Crystal	Space group	System	Method	Remark	Result
LiNd2OsO6 (lithium neodymium osmium oxide)	#14	-	r²SCAN	4f levels left out	energy above the ground-state hull 0.0 meV atom⁻¹; ρ 7.96 g cm⁻³; net magnetic moment excluding 4f moments 0.00 μB per formula unit; formation energy E_f calculated with spin–orbit coupling (SOC) -2.660 eV per atom
SrBi2O6 (strontium bismuth oxide)	#193	-	r²SCAN	-	highest lattice vibrational frequency 591 cm-1; highest zone-center longitudinal optical phonon frequency 586 cm-1; mean vibrational frequency 314 cm-1; θD (from mean phonon frequency) 602 K; width of the widest forbidden frequency range between phonon bands 82 cm-1; E_ZPE 58.4 meV atom⁻¹
K3TaF8	P63mc	-	r²SCAN	-	highest lattice vibrational frequency 635 cm-1; mean vibrational frequency 248 cm-1; θD (from mean phonon frequency) 475 K; width of the widest forbidden frequency range between phonon bands 66 cm-1; E_ZPE 46.1 meV atom⁻¹; mass-specific isochoric heat capacity at 298 K 0.573 J/g·K
kappa-aluminium oxide	-	-	r²SCAN	-	C11 418 GPa; C12 163 GPa; C13 129 GPa; C22 372 GPa; C23 132 GPa; C33 378 GPa
YScGe2O7	#5	conduction electrons	HSE06 + spin-orbit coupling	-	(PF/τ)_max (300 K) 2.9 ×10¹⁰ W/(m K² s); (PF/τ)_max (600 K) 7.7 ×10¹⁰ W/(m K² s); (PF/τ)_max (900 K) 14 ×10¹⁰ W/(m K² s)
magnesium orthogermanate (Mg2GeO4)	#74	T/K = 600	r²SCAN	-	50% thermal conductivity accumulation frequency at 100 nm grain size 112 cm-1; 90% thermal conductivity accumulation frequency at 100 nm grain size 334 cm-1
Tl2PbCu(NO2)6	#69	-	r²SCAN	-	mean onsite force constant of the thallium atoms 16 N/m; mean onsite force constant of the lead atoms 79 N/m; mean onsite force constant of the copper atoms 137 N/m; mean onsite force constant of the nitrogen atoms 645 N/m; mean onsite force constant of the oxygen atoms 346 N/m
europium hydride chloride (EuHCl)	#129	-	r²SCAN and HSE06	-	static dielectric constant 9